Simulation summary

We ran GGA-PBEsol on rhombohedral LuAlB2O6 (space group R-3, no. 148) and found that its elastic Debye temperature is 636.9 K.

We ran GGA-PBEsol on monoclinic Ag7Pb3 (space group C2/m, no. 12) (under 2.5 GPa pressure) and found that its volume is 19.4 Å³/atom.